Relaxed structures from a DFT study of interstitial Ta in Al8SbAs7 (F-43m)

They can include metastable forms and reference structures, such as a clean host or a free molecule. Learned potentials proposed many of the starting structures, and made any amorphous part.

A periodic cell (Al32As28Sb4Ta, charge +1, atomic moments summing to 1.2 μB), relaxed in r2SCAN with forces of up to 0.14 eV/Å left:
65
Lattice="0 11.485 0 -11.485 0 0 0 0 11.485" pbc="T T T"
Al -4.33 1.433 1.41
Al -10.018 1.486 1.45
Al -1.437 4.293 1.397
Al -10.049 7.152 1.401
Al -7.167 10.031 1.395
Al -7.249 4.23 1.476
Al -4.27 7.218 1.451
Al -1.54 9.989 1.463
As -8.587 0.018 2.807
As -2.883 0.017 2.834
As -0.01 2.866 2.846
As -8.611 5.746 2.842
As -2.928 5.676 2.821
As -5.742 8.602 2.84
As -0.02 8.609 2.813
As -5.756 2.857 2.858
Al -1.566 7.164 4.109
Al -7.23 1.478 4.247
Al -9.977 4.243 4.203
Al -4.234 9.986 4.197
Al -9.983 10.108 4.205
Al -1.458 1.43 4.275
Al -4.344 4.279 4.308
Al -7.169 7.156 4.275
As -0.025 0.023 5.736
As -8.62 2.866 5.723
As -2.879 2.863 5.72
As -5.746 5.743 5.724
Sb -0.01 5.713 5.727
Ta -11.479 8.641 5.71
As -8.579 8.619 5.722
As -2.84 8.618 5.723
Sb -5.735 11.447 5.719
Al -7.17 4.294 7.148
Al -10.046 1.429 7.17
Al -4.279 1.496 7.205
Al -1.523 4.235 7.239
Al -4.307 7.161 7.165
Al -9.867 7.179 7.271
Al -7.23 9.992 7.251
Al -1.537 10.184 7.254
As -8.604 0.016 8.596
As -5.756 2.868 8.589
As -0.008 2.859 8.594
As -8.593 5.681 8.638
As -2.883 5.74 8.596
As -5.74 8.597 8.602
As -0.008 8.625 8.554
As -2.949 0.036 8.663
Al -7.178 1.435 10.038
Al -1.494 1.494 9.998
Al -4.255 4.235 9.969
Al -7.225 7.216 9.989
Al -1.449 7.163 10.017
Al -9.969 9.989 9.951
Al -10.083 4.283 10.053
Al -4.352 10.025 10.065
As -2.886 8.598 11.449
As -5.757 0.001 11.469
As -8.627 2.861 11.46
As -2.88 2.866 11.472
Sb -5.751 5.71 11.467
As -0.014 5.744 11.458
As -8.616 8.601 11.46
Sb -0.009 11.446 11.454

A periodic cell (Al64As56Sb8Ta, charge +3, atomic moments summing to 1.2 μB), relaxed in r2SCAN:
129
Lattice="-11.485 0 11.485 0 11.485 11.485 -11.485 11.485 0" pbc="T T T"
Al -4.326 4.325 4.285
Al -7.16 7.159 4.286
Al -10.023 10.02 4.273
Al -12.951 12.949 4.272
As -2.882 2.881 5.707
As -5.742 5.742 5.73
As -8.605 8.604 5.707
As -11.485 11.486 5.735
As -8.616 2.87 5.752
As -2.87 8.616 5.753
Al -13.021 9.946 7.013
Al -9.945 13.02 7.014
Al -7.172 4.313 7.154
Al -9.95 7.225 7.199
Al -4.313 7.172 7.154
Al -7.226 9.948 7.199
Al -15.745 13.019 7.197
Al -13.021 15.744 7.197
As -5.752 2.869 8.611
As -8.617 5.732 8.612
As -2.869 5.751 8.612
As -11.491 8.638 8.597
As -5.732 8.616 8.613
As -0.006 8.616 8.609
As -14.332 11.481 8.598
As -8.638 11.489 8.597
As -2.867 11.478 8.609
As -11.483 14.33 8.598
Ta -11.487 11.487 8.663
Al -10.06 4.298 10.044
Al -7.211 7.21 9.961
Al -9.823 9.822 10.04
Al -4.299 10.06 10.045
Al -18.67 12.91 10.042
Al -13.15 13.147 10.045
Al -15.762 15.761 9.96
Al -12.91 18.669 10.043
Al -12.952 7.154 10.073
Al -15.817 10.019 10.073
Al -7.154 12.952 10.075
Al -10.019 15.815 10.074
As -8.616 2.867 11.466
As -11.488 5.738 11.472
As -14.366 8.604 11.475
As -2.868 8.615 11.465
As -17.232 11.482 11.472
Sb -11.484 11.48 11.476
As -5.739 11.488 11.472
As -8.603 14.368 11.477
Sb -17.23 17.228 11.505
As -11.482 17.23 11.473
As -8.544 8.542 11.582
As -14.431 14.429 11.583
Al -12.933 4.308 12.905
Al -10.09 7.136 12.947
Al -18.662 10.037 12.905
Al -7.137 10.088 12.947
Al -15.835 12.881 12.947
Al -4.309 12.934 12.905
Al -12.881 15.833 12.947
Al -10.037 18.662 12.904
Al -15.745 7.226 12.988
Al -13.022 9.949 12.998
Al -21.479 12.976 12.958
Al -9.949 13.021 12.995
Al -18.736 15.717 12.968
Al -7.225 15.747 12.988
Al -15.719 18.734 12.967
Al -12.978 21.477 12.958
As -11.489 2.869 14.339
As -14.354 5.739 14.35
As -5.749 8.603 14.35
As -20.103 11.48 14.339
As -2.87 11.488 14.338
As -5.739 14.354 14.35
As -8.617 17.232 14.35
As -11.482 20.1 14.338
As -8.604 5.748 14.351
As -17.233 8.616 14.35
As -11.479 8.619 14.361
As -14.353 11.491 14.362
As -8.618 11.48 14.359
As -17.222 14.365 14.352
As -11.49 14.354 14.361
As -14.365 17.221 14.352
Al -12.997 7.236 15.738
Al -15.735 9.973 15.738
Al -18.699 12.955 15.696
Al -7.235 12.996 15.739
Al -9.974 15.737 15.739
Al -21.5 15.757 15.696
Al -12.957 18.698 15.697
Al -15.758 21.498 15.696
Al -10.056 10.057 15.809
Al -12.911 12.912 15.809
Al -15.788 15.787 15.801
Al -18.667 18.666 15.8
As -8.616 8.614 17.221
Sb -17.226 11.492 17.232
As -11.485 11.484 17.229
As -20.028 14.427 17.158
As -14.354 14.352 17.221
Sb -22.964 17.229 17.231
As -17.229 17.226 17.213
Sb -11.493 17.227 17.233
As -14.429 20.027 17.16
Sb -17.229 22.963 17.231
Al -12.914 10.055 18.659
Al -10.055 12.913 18.658
Al -15.72 12.975 18.723
Al -12.976 15.719 18.722
Al -18.631 15.824 18.678
Al -15.826 18.629 18.678
Al -21.48 18.733 18.722
Al -18.735 21.479 18.721
As -8.618 11.49 20.093
As -17.227 14.355 20.09
As -11.479 14.351 20.093
As -20.1 17.227 20.091
As -14.354 17.227 20.089
As -17.229 20.1 20.089
Al -12.977 12.976 21.467
Al -15.731 15.732 21.483
Al -18.724 18.724 21.484
Al -21.479 21.478 21.466
Sb -11.486 11.484 22.959
As -14.353 14.353 22.963
Sb -17.227 17.229 22.965
As -20.103 20.103 22.964

A periodic cell (Al64As56Sb8Ta, charge +1, atomic moments summing to 1.2 μB), relaxed in r2SCAN:
129
Lattice="-11.485 0 11.485 0 11.485 11.485 -11.485 11.485 0" pbc="T T T"
As -2.87 2.87 0.004
Sb -5.739 5.743 0.004
As -8.613 8.613 0.002
As -2.869 0.015 2.868
As -5.738 2.874 2.871
As -0.013 2.869 2.867
As -8.611 5.747 2.872
As -2.873 5.739 2.871
As -11.469 8.618 2.867
As -5.747 8.612 2.871
As -8.617 11.471 2.867
Al -4.312 4.313 4.309
Al -7.173 7.174 4.31
Al -10.049 10.051 4.315
Al -12.919 12.921 4.315
As -2.873 2.875 5.736
As -5.743 5.742 5.742
As -8.611 8.612 5.737
As -11.484 11.486 5.737
As -8.615 2.869 5.752
As -14.341 8.629 5.761
As -2.869 8.615 5.753
As -8.628 14.342 5.76
Al -7.172 4.313 7.17
Al -9.989 7.24 7.232
Al -4.313 7.171 7.169
Al -7.239 9.99 7.233
Al -12.903 10.067 7.186
Al -10.065 12.905 7.187
Al -15.73 12.98 7.231
Al -12.979 15.731 7.232
As -8.612 0.01 8.619
As -11.477 2.875 8.618
As -5.744 2.876 8.614
As -8.609 5.741 8.614
As -2.876 5.745 8.614
As -14.362 5.752 8.614
As -17.218 8.607 8.613
As -11.491 8.607 8.614
As -5.739 8.609 8.614
As -0.012 8.613 8.62
As -14.364 11.478 8.614
As -8.606 11.492 8.615
As -2.874 11.475 8.619
As -11.478 14.365 8.614
As -5.75 14.365 8.614
As -8.605 17.219 8.613
Al -10.068 4.333 10.043
Al -7.258 7.259 9.992
Al -9.998 9.999 9.977
Al -4.334 10.069 10.045
Al -18.639 12.903 10.043
Al -12.968 12.969 9.976
Al -15.711 15.712 9.994
Al -12.902 18.638 10.045
Al -12.918 7.176 10.058
Al -15.794 10.052 10.058
Al -7.175 12.921 10.057
Al -10.049 15.795 10.057
As -8.653 2.833 11.438
As -2.833 8.653 11.438
As -11.481 5.75 11.496
Sb -5.744 5.745 11.475
As -14.356 8.613 11.478
As -8.625 8.627 11.485
As -17.22 11.489 11.495
Sb -11.483 11.485 11.485
As -5.751 11.484 11.497
As -14.341 14.342 11.484
As -8.611 14.358 11.479
As -11.486 17.219 11.496
Al -12.922 4.315 12.916
Al -10.051 7.198 12.913
Al -18.655 10.047 12.916
Al -7.197 10.053 12.914
Al -15.772 12.917 12.913
Al -4.314 12.924 12.917
Al -18.81 15.635 12.945
Al -12.915 15.772 12.913
Al -10.046 18.656 12.917
Al -15.634 18.81 12.948
Al -15.731 7.239 12.978
Al -12.98 9.989 12.973
Al -21.491 12.964 12.991
Al -9.987 12.982 12.973
Al -7.236 15.734 12.979
Al -12.965 21.49 12.994
As -8.612 5.754 14.366
As -11.486 8.616 14.358
As -5.754 8.616 14.368
As -14.353 11.483 14.358
As -8.615 11.487 14.358
As -17.222 14.344 14.367
As -11.481 14.353 14.358
Ta -17.223 17.226 14.385
As -14.339 17.221 14.369
Al -12.985 7.237 15.733
Al -15.732 9.984 15.732
Al -18.754 12.978 15.736
Al -7.235 12.986 15.733
Al -21.47 15.704 15.732
Al -9.983 15.734 15.733
Al -12.976 18.757 15.738
Al -15.701 21.473 15.733
Al -10.076 10.076 15.78
Al -12.897 12.898 15.781
Al -15.675 15.682 15.865
Al -18.774 18.78 15.879
Sb -11.481 5.737 17.213
Sb -17.233 11.486 17.214
As -11.485 11.487 17.233
Sb -5.734 11.482 17.213
As -17.228 17.231 17.214
Sb -11.485 17.236 17.213
As -8.676 8.675 17.287
As -14.3 14.299 17.284
Al -18.673 15.782 18.648
Al -15.78 18.674 18.649
Al -12.919 10.052 18.661
Al -10.051 12.92 18.662
Al -15.756 12.957 18.743
Al -12.957 15.757 18.741
Al -21.5 18.7 18.745
Al -18.699 21.499 18.743
Al -12.983 12.983 21.475
Al -15.733 15.736 21.48
Al -18.717 18.719 21.48
Al -21.472 21.473 21.476
Sb -11.488 11.484 22.963

A periodic cell (Al64As56Sb8Ta, charge -1), relaxed in r2SCAN:
129
Lattice="-11.485 0 11.485 0 11.485 11.485 -11.485 11.485 0" pbc="T T T"
Sb -11.481 11.48 0.003
As -2.848 0.014 2.856
As -5.72 2.884 2.859
As -8.591 5.75 2.864
As -11.444 8.611 2.853
Al -4.294 4.294 4.314
Al -7.148 7.177 4.302
Al -10.035 10.056 4.3
Al -12.799 12.977 4.254
As -8.6 2.877 5.73
As -2.849 2.886 5.729
As -5.721 5.748 5.732
Sb -11.478 5.761 5.719
As -14.333 8.619 5.74
As -8.581 8.617 5.721
Ta -14.296 11.494 5.734
As -11.402 11.493 5.736
Sb -11.483 17.224 5.75
Al -7.165 4.321 7.152
Al -9.962 7.239 7.21
Al -4.294 7.177 7.169
Al -12.798 10.013 7.218
Al -7.221 9.995 7.233
Al -10.032 12.927 7.172
Al -12.976 15.713 7.243
Al -15.756 13.038 7.275
As -8.602 0.006 8.603
As -11.464 2.879 8.606
As -5.759 2.899 8.627
As -8.596 5.745 8.6
As -14.346 5.759 8.6
As -2.849 5.758 8.607
As -17.209 8.614 8.614
As -11.435 8.587 8.644
As -5.719 8.618 8.609
As -14.335 11.488 8.609
As -8.582 11.505 8.611
As -11.449 14.37 8.611
Al -10.038 4.322 10.043
Al -7.226 7.249 9.983
Al -9.962 10.02 9.992
Al -15.777 10.072 10.02
Al -7.149 12.925 10.049
Al -12.975 12.998 9.955
Al -15.706 15.745 9.985
Al -10.03 15.802 10.048
Al -12.901 18.667 10.044
Al -12.915 7.174 10.055
Al -4.294 10.059 10.052
Al -18.654 12.915 10.05
As -14.349 2.872 11.488
As -8.601 2.882 11.473
Sb -17.205 5.747 11.479
As -11.47 5.75 11.482
Sb -5.725 5.753 11.475
As -20.079 8.621 11.479
As -14.346 8.627 11.47
As -8.596 8.632 11.487
As -2.848 8.619 11.469
As -17.206 11.492 11.473
Sb -11.482 11.511 11.464
As -5.722 11.497 11.478
As -14.333 14.366 11.481
As -8.593 14.362 11.473
As -11.469 17.232 11.474
Al -12.919 4.327 12.903
Al -10.037 7.188 12.909
Al -18.634 10.061 12.903
Al -7.162 10.079 12.909
Al -15.775 12.928 12.904
Al -4.295 12.913 12.933
Al -12.902 15.802 12.908
Al -10.028 18.658 12.903
Al -15.711 7.245 12.971
Al -12.96 10 12.963
Al -21.445 12.97 12.964
Al -9.979 12.987 12.965
Al -18.707 15.742 12.975
Al -7.216 15.737 12.97
Al -15.707 18.727 12.967
Al -12.974 21.47 13
As -11.436 2.914 14.316
As -17.213 8.62 14.346
As -11.465 8.622 14.349
As -5.757 8.601 14.329
As -20.069 11.478 14.346
As -14.338 11.497 14.346
As -8.604 11.498 14.349
As -17.204 14.364 14.348
As -11.472 14.366 14.345
As -14.332 17.23 14.345
As -14.35 5.742 14.355
As -8.6 5.759 14.35
Al -12.962 7.237 15.724
Al -15.714 9.995 15.723
Al -18.704 12.988 15.726
Al -7.21 12.996 15.715
Al -9.977 15.743 15.724
Al -21.445 15.752 15.745
Al -12.972 18.757 15.714
Al -15.752 21.438 15.675
Al -10.036 10.064 15.787
Al -12.9 12.929 15.783
Al -15.775 15.809 15.786
Al -18.651 18.664 15.8
As -14.339 8.617 17.225
As -8.606 8.622 17.221
Sb -17.208 11.491 17.222
As -11.473 11.493 17.219
Sb -5.759 11.498 17.22
As -20.07 14.367 17.233
As -14.338 14.365 17.216
As -17.206 17.238 17.222
Al -10.036 12.926 18.648
Al -15.777 18.692 18.64
Al -12.902 10.059 18.654
Al -15.716 12.99 18.719
Al -12.961 15.749 18.713
Al -18.634 15.807 18.651
Al -21.464 18.725 18.713
Al -18.697 21.473 18.722
As -11.474 8.62 20.092
As -14.339 11.488 20.095
As -17.213 14.368 20.095
As -20.082 17.228 20.09
Al -12.964 12.99 21.475
Al -15.709 15.74 21.467
Al -18.703 18.723 21.469
Al -21.462 21.484 21.469

A periodic cell (Al64As56Sb8Ta, atomic moments summing to 0.6 μB), relaxed in r2SCAN:
129
Lattice="-11.485 0 11.485 0 11.485 11.485 -11.485 11.485 0" pbc="T T T"
As -5.702 2.862 2.857
As -11.458 8.622 2.864
As -14.337 11.487 2.871
Al -4.284 4.3 4.296
Al -7.057 7.228 4.258
Al -10.039 10.045 4.311
Al -12.893 12.914 4.306
Sb -11.455 5.745 5.739
Ta -8.563 5.746 5.74
As -5.645 5.745 5.741
As -14.342 8.609 5.738
As -11.466 11.485 5.74
As -14.327 14.354 5.727
As -8.607 8.623 5.752
Sb -5.746 11.481 5.753
Al -7.054 4.26 7.224
Al -4.283 7.19 7.186
Al -12.923 10.071 7.156
Al -10.039 12.917 7.174
Al -15.712 12.976 7.212
Al -12.964 15.734 7.236
Al -10.01 7.337 7.33
Al -7.228 9.976 7.26
As -8.605 0.006 8.607
As -11.462 2.867 8.619
As -14.342 5.743 8.605
As -8.606 5.757 8.616
As -17.208 8.614 8.611
As -5.703 8.627 8.622
As -11.534 8.655 8.65
As -14.352 11.488 8.607
As -8.599 11.495 8.616
As -11.466 14.357 8.613
As -14.328 17.243 8.615
As -17.188 14.32 8.65
Al -10.039 4.316 10.039
Al -7.226 7.262 9.972
Al -9.974 10.005 9.999
Al -15.787 10.057 10.049
Al -7.16 12.919 10.05
Al -12.974 12.989 9.984
Al -15.713 15.76 9.994
Al -12.924 7.164 10.068
Al -4.285 10.064 10.061
Al -18.666 12.905 10.066
Al -10.039 15.796 10.053
Al -12.893 18.663 10.056
As -14.339 2.876 11.484
As -8.605 2.878 11.48
As -11.466 5.745 11.48
Sb -5.744 5.756 11.478
As -20.091 8.611 11.487
As -14.354 8.616 11.483
As -8.599 8.621 11.488
Sb -22.952 11.485 11.484
As -17.217 11.487 11.486
Sb -11.486 11.491 11.482
As -5.732 11.485 11.482
As -14.353 14.366 11.483
As -8.599 14.352 11.474
As -11.466 17.231 11.484
Sb -5.745 17.219 11.49
As -14.338 20.098 11.481
Al -12.893 4.311 12.909
Al -10.038 7.18 12.912
Al -18.667 10.068 12.903
Al -7.161 10.053 12.915
Al -15.786 12.923 12.915
Al -4.285 12.907 12.905
Al -12.923 15.816 12.899
Al -10.04 18.659 12.924
Al -15.712 7.217 12.97
Al -12.972 9.99 12.982
Al -21.463 12.983 12.978
Al -9.974 12.973 12.968
Al -18.708 15.737 12.978
Al -7.229 15.71 12.994
Al -15.723 18.725 12.976
Al -12.963 21.477 12.976
As -17.19 8.651 14.319
As -8.598 11.481 14.348
As -11.534 14.321 14.317
As -8.606 17.219 14.347
As -14.33 5.732 14.35
As -8.601 5.751 14.353
As -11.466 8.617 14.353
As -20.091 11.485 14.359
As -14.354 11.488 14.357
As -22.959 14.358 14.354
As -17.208 14.359 14.355
As -14.344 17.232 14.361
As -17.219 20.101 14.354
Al -10.008 15.639 15.633
Al -12.963 7.239 15.731
Al -18.709 12.982 15.732
Al -7.226 12.997 15.708
Al -21.461 15.735 15.731
Al -12.946 18.733 15.721
Al -15.723 21.479 15.73
Al -15.713 10.001 15.754
Al -10.037 10.057 15.791
Al -12.924 12.903 15.809
Al -15.783 15.801 15.795
Al -18.646 18.663 15.792
As -14.331 8.619 17.237
As -11.466 11.489 17.226
Sb -5.743 11.493 17.215
As -20.086 14.357 17.232
As -14.344 14.364 17.226
As -8.605 14.353 17.215
Sb -22.956 17.23 17.226
As -17.217 17.23 17.225
As -20.086 20.101 17.22
Al -12.894 10.06 18.658
Al -10.04 12.93 18.654
Al -15.724 12.981 18.72
Al -12.947 15.726 18.728
Al -18.647 15.797 18.658
Al -21.462 18.725 18.721
Al -15.782 18.659 18.654
Al -18.709 21.477 18.719
As -14.339 11.484 20.093
As -17.22 14.359 20.096
As -20.087 17.223 20.097
As -22.96 20.102 20.098
Al -12.964 12.977 21.477
Al -15.723 15.735 21.474
Al -18.71 18.723 21.474
Al -21.461 21.477 21.472

A periodic cell (Al64As56Sb8Ta, charge +2, atomic moments summing to 1.8 μB), relaxed in r2SCAN:
129
Lattice="-11.485 0 11.485 0 11.485 11.485 -11.485 11.485 0" pbc="T T T"
As -2.87 2.87 0.01
Sb -5.742 5.741 0.01
As -8.614 8.613 0.01
As -2.876 0.003 2.873
As -5.738 2.873 2.872
As -0.003 2.876 2.872
As -8.612 5.747 2.872
As -2.873 5.737 2.871
As -11.481 8.608 2.873
As -5.747 8.612 2.872
As -8.608 11.48 2.872
Al -4.312 4.313 4.307
Al -7.173 7.175 4.308
Al -10.052 10.054 4.315
Al -12.918 12.92 4.316
As -8.615 2.869 5.747
As -2.872 2.872 5.731
As -5.743 5.742 5.737
As -8.613 8.613 5.731
As -2.87 8.613 5.746
As -11.484 11.486 5.738
As -14.345 8.623 5.767
As -8.623 14.345 5.766
Al -7.172 4.314 7.161
Al -9.995 7.247 7.225
Al -4.314 7.171 7.161
Al -7.245 9.996 7.225
Al -12.902 10.07 7.188
Al -10.068 12.905 7.188
Al -15.725 12.977 7.225
Al -12.976 15.727 7.225
As -8.618 0.007 8.62
As -11.476 2.865 8.62
As -5.747 2.871 8.603
As -8.614 5.739 8.602
As -2.872 5.746 8.604
As -14.359 5.75 8.626
As -17.219 8.61 8.626
As -11.491 8.609 8.613
As -5.74 8.613 8.602
As -0.009 8.616 8.619
As -14.362 11.479 8.613
As -8.608 11.492 8.613
As -2.866 11.474 8.62
As -11.479 14.363 8.613
As -5.75 14.359 8.626
As -8.61 17.22 8.625
Al -10.075 4.337 10.03
Al -7.27 7.27 9.966
Al -10.002 10.005 9.974
Al -4.337 10.074 10.031
Al -18.636 12.897 10.031
Al -12.968 12.97 9.973
Al -15.7 15.701 9.967
Al -12.897 18.636 10.032
Al -12.916 7.185 10.063
Al -15.787 10.056 10.062
Al -7.183 12.918 10.062
Al -10.054 15.79 10.062
As -8.674 2.813 11.416
Sb -5.742 5.742 11.44
As -2.815 8.673 11.419
As -11.482 5.744 11.494
As -14.356 8.614 11.484
As -8.625 8.624 11.479
As -17.227 11.487 11.494
Sb -11.485 11.487 11.485
As -5.744 11.483 11.494
As -14.346 14.345 11.48
As -8.613 14.357 11.484
As -11.488 17.226 11.493
Al -12.923 4.315 12.921
Al -10.055 7.198 12.898
Al -18.656 10.048 12.921
Al -7.197 10.056 12.897
Al -15.773 12.915 12.897
Al -4.315 12.923 12.922
Al -18.816 15.635 12.87
Al -12.915 15.774 12.896
Al -10.048 18.656 12.921
Al -15.638 18.815 12.87
Al -15.733 7.238 12.982
Al -12.98 9.991 12.972
Al -21.497 12.959 12.999
Al -9.99 12.982 12.972
Al -7.237 15.734 12.983
Al -12.96 21.496 13.001
As -11.48 8.61 14.354
As -14.359 11.49 14.356
As -8.61 11.48 14.354
As -17.216 14.383 14.365
As -11.491 14.359 14.355
As -20.068 17.238 14.367
Ta -17.229 17.223 14.376
As -14.383 17.216 14.363
As -17.238 20.068 14.365
Al -12.986 7.236 15.728
Al -15.733 9.984 15.729
Al -7.236 12.987 15.728
Al -9.983 15.734 15.728
Al -10.08 10.081 15.773
Al -12.889 12.89 15.776
Al -18.747 12.984 15.751
Al -21.47 15.708 15.752
Al -12.984 18.747 15.751
Al -15.707 21.471 15.752
Al -15.679 15.68 15.945
Al -18.774 18.776 15.947
Sb -11.481 5.744 17.215
Sb -17.225 11.488 17.215
As -11.485 11.483 17.236
Sb -5.744 11.482 17.215
As -17.229 17.226 17.237
Sb -11.488 17.225 17.215
As -8.688 8.69 17.301
As -14.279 14.281 17.304
Al -12.921 10.047 18.657
Al -10.048 12.921 18.657
Al -18.684 15.773 18.677
Al -15.773 18.684 18.677
Al -15.757 12.952 18.757
Al -12.951 15.759 18.758
Al -21.501 18.698 18.754
Al -18.696 21.503 18.756
Al -12.985 12.983 21.483
Al -15.735 15.736 21.49
Al -18.719 18.719 21.49
Al -21.471 21.469 21.482
Sb -11.485 11.483 22.963

A periodic cell (Al32As28Sb4Ta, charge +3, net moment 2 μB), relaxed in HSE06:
65
Lattice="0 11.485 0 -11.485 0 0 0 0 11.485" pbc="T T T"
Sb -5.767 5.727 0.017
As -2.967 2.925 0.105
As -8.568 8.527 0.106
Al -4.371 1.386 1.463
Al -9.98 1.514 1.489
Al -7.26 4.234 1.497
Al -1.43 4.332 1.46
Al -10.108 7.122 1.462
Al -4.278 7.216 1.504
Al -1.557 9.937 1.494
Al -7.162 10.064 1.46
As -0.024 2.847 2.865
As -5.759 2.861 2.864
As -8.633 5.735 2.864
As -2.893 5.726 2.869
As -5.768 8.601 2.868
As -0.02 8.611 2.869
As -8.647 11.47 2.865
As -2.883 11.474 2.869
Al -7.228 1.464 4.226
Al -10.029 4.266 4.225
Al -1.504 7.195 4.232
Al -4.299 9.989 4.232
Al -1.481 1.445 4.3
Al -4.344 4.307 4.293
Al -7.186 7.15 4.293
Al -10.049 10.013 4.3
As -8.553 2.941 5.672
As -2.902 2.872 5.707
As -5.762 5.732 5.728
As -2.973 8.521 5.688
As -8.622 8.592 5.707
Sb -0.02 5.732 5.765
Sb -5.762 11.474 5.765
As -0.021 11.473 5.753
Al -9.959 1.535 7.013
Al -1.565 9.93 7.01
Al -4.261 1.517 7.204
Al -1.55 4.23 7.206
Al -7.162 4.331 7.187
Al -4.368 7.126 7.196
Al -9.977 7.233 7.205
Al -7.263 9.944 7.206
As -0.019 2.824 8.6
As -5.763 2.853 8.608
As -8.642 5.73 8.608
As -2.885 5.73 8.613
As -5.764 8.609 8.613
As -0.027 8.64 8.597
As -8.669 11.475 8.6
As -2.854 11.467 8.597
Ta -0.022 11.472 8.663
Al -1.688 1.655 10.043
Al -4.295 4.259 9.98
Al -7.235 7.198 9.981
Al -9.837 9.806 10.043
Al -7.191 1.445 10.065
Al -10.049 4.302 10.065
Al -1.483 7.158 10.07
Al -4.337 10.011 10.07
As -8.627 2.866 11.467
As -0.023 5.729 11.46
As -2.908 8.585 11.475
As -5.765 11.471 11.46
Sb -0.029 11.464 11.465

A periodic cell (Al32As28Sb4Ta, charge +2, net moment 3 μB), relaxed in HSE06:
65
Lattice="0 11.485 0 -11.485 0 0 0 0 11.485" pbc="T T T"
As -5.729 0.01 0.026
As -2.847 2.873 0.005
As -11.471 5.752 0.026
As -8.609 8.635 0.005
Al -4.278 1.449 1.422
Al -7.323 4.158 1.389
Al -1.426 4.3 1.425
Al -10.032 7.204 1.422
Al -4.135 7.346 1.385
Al -7.182 10.055 1.425
Al -10.007 1.474 1.52
Al -1.456 10.025 1.516
As -8.592 0.003 2.881
As -2.868 0.016 2.877
As -11.479 2.889 2.881
As -5.716 2.917 2.884
As -2.896 5.737 2.89
As -8.565 5.765 2.884
Ta -5.724 5.757 2.9
As -11.465 8.613 2.877
As -5.745 8.586 2.89
Al -1.397 1.414 4.307
Al -7.245 1.515 4.269
Al -9.966 4.236 4.269
Al -1.494 7.266 4.268
Al -4.215 9.988 4.268
Al -10.068 10.085 4.307
Al -4.178 4.196 4.472
Al -7.285 7.304 4.472
Sb -5.732 0.007 5.72
Sb -11.475 5.75 5.72
As -5.727 5.755 5.748
As -11.472 0.01 5.756
As -2.787 2.798 5.828
As -8.61 2.872 5.768
As -2.847 8.634 5.765
As -8.683 8.695 5.828
Al -10.048 1.433 7.193
Al -7.184 4.298 7.184
Al -4.275 7.207 7.183
Al -1.413 10.068 7.19
Al -4.263 1.464 7.269
Al -1.449 4.274 7.266
Al -10.018 7.218 7.269
Al -7.207 10.032 7.266
As -8.601 0.02 8.626
As -2.857 -0.001 8.625
As -11.461 2.88 8.625
As -5.738 2.884 8.623
As -8.597 5.744 8.623
As -2.862 5.76 8.62
As -11.482 8.624 8.625
As -5.722 8.62 8.62
Al -1.475 1.497 9.99
Al -4.207 4.229 9.989
Al -1.397 7.167 10.047
Al -7.252 7.274 9.989
Al -9.985 10.006 9.99
Al -4.314 10.085 10.047
Al -7.15 1.418 10.05
Al -10.063 4.331 10.05
As -8.668 2.813 11.435
As -2.791 8.69 11.425
Sb -11.472 0.009 11.48
Sb -5.733 5.749 11.462

A periodic cell (Al32As28Sb4Ta, charge +1, net moment 2 μB), relaxed in HSE06:
65
Lattice="0 11.485 0 -11.485 0 0 0 0 11.485" pbc="T T T"
As -5.731 0.013 0.028
As -2.846 2.873 0.004
As -11.468 5.75 0.029
As -8.608 8.636 0.003
Al -4.278 1.453 1.435
Al -7.32 4.161 1.444
Al -1.419 4.292 1.436
Al -10.028 7.204 1.435
Al -7.19 10.062 1.436
Al -10.007 1.475 1.515
Al -4.155 7.326 1.476
Al -1.467 10.014 1.511
As -8.606 0.005 2.882
As -2.855 0.021 2.876
As -11.476 2.875 2.882
As -5.712 2.9 2.879
As -2.847 5.727 2.886
As -8.581 5.769 2.88
Ta -5.72 5.761 2.901
As -11.461 8.626 2.876
As -5.755 8.634 2.886
Al -1.399 1.418 4.314
Al -7.242 1.517 4.252
Al -9.965 4.24 4.252
Al -1.484 7.264 4.253
Al -4.217 9.997 4.253
Al -10.063 10.082 4.314
Al -4.161 4.206 4.403
Al -7.275 7.321 4.404
Sb -5.733 0.01 5.72
Sb -11.472 5.748 5.72
As -5.725 5.756 5.721
As -11.473 0.009 5.764
As -2.802 2.809 5.818
As -8.606 2.875 5.759
As -2.85 8.631 5.752
As -8.672 8.679 5.818
Al -10.042 1.439 7.19
Al -7.17 4.311 7.166
Al -4.286 7.195 7.163
Al -1.421 10.061 7.19
Al -4.266 1.469 7.268
Al -1.457 4.275 7.259
Al -10.013 7.216 7.268
Al -7.207 10.025 7.259
As -8.597 0.021 8.625
As -11.461 2.884 8.625
As -5.739 2.891 8.622
As -8.59 5.742 8.622
As -2.866 5.76 8.618
As -5.721 8.615 8.618
As -0.004 8.617 8.629
As -2.865 11.478 8.629
Al -1.478 1.496 9.988
Al -4.218 4.241 10.002
Al -7.241 7.263 10.002
Al -9.985 10.003 9.988
Al -7.149 1.427 10.057
Al -10.054 4.332 10.057
Al -1.411 7.164 10.062
Al -4.317 10.071 10.062
As -8.655 2.827 11.45
Sb -11.477 0.004 11.479
Sb -5.74 5.742 11.483
As -2.825 8.656 11.457
